At the r2SCAN meta-GGA level, an O atom (bonded to 2 In and 1 Ga; 3.02 Å from the defect) at an O vacancy (charge +2; the missing O was bonded to 1 In and 2 Ga; nearest metals Ga at 1.7 Å, Ga at 1.8 Å, In at 2.1 Å, Ga at 3.0 Å and Ga at 3.2 Å) in a-In-Ga-O (cation ratio In:Ga = 1:1) (remark: not checked against measurements; a learned potential made the glass; without the cell's charged background, about 0.2 eV higher per unit of positive charge; with the core hole its sign may differ) shows an initial-state O 1s binding-energy shift (relative to its element's mean in the defect-free film) of -0.09 eV and an initial-state O 1s binding-energy shift (relative to the same atom without the defect) of -0.18 eV. According to r2SCAN meta-GGA, the O vacancy in alpha-quartz GeO2 (q = 0) (remark: the vacancy's electrons may be shared out unevenly) has a Bader charge of Ge (one atom 1.4 Å from the defect's centre) of 1.91 e, a Bader charge of Ge (one atom 1.5 Å from the defect's centre) of 1.89 e, a Bader charge of O (one atom 2.5 Å from the defect's centre) of -1.26 e, a Bader charge of O (one atom 2.6 Å from the defect's centre) of -1.25 e, a Bader charge of O (one atom 2.7 Å from the defect's centre) of -1.25 e and a Bader charge of O (mean over 2 atoms 2.8 Å from the defect's centre) of -1.26 e. At the r²SCAN+rVV10 level, a Br atom (bonded to Si of the surface) of reacted SiBr4 (split into Br3Si (on Ni and Si) and Br (on Si)) on bare NiSi(010), in the setting Pnma, whose b is the shortest axis (coverage 0.89 per nm²) (remark: the thin slab distorts; the surface is metastable, as it has a lower form; other products may be lower) shows a bond length Br-Si (to the surface) of 2.27 Å and a height above the adsorbate-free surface's top heavy atom of 2.2 Å. At the HISS + one-dimensional multiphonon theory with HSE06 coupling level, an interstitial H atom in Si2N2O in Cmc2_1 (total magnetic moment 1 μB for q = 0 and 0 μB for q = -1) (remark: one charge is never the lowest (negative U); one vibration describes it poorly; other routes probably dominate; near or past the s-wave limit, so it only shows fast capture; such values missed their lab check badly, and real capture can be far faster) shows a direct multiphonon capture cross-section at 300 K (hole capture at charge -1) of 8.5e-16 cm².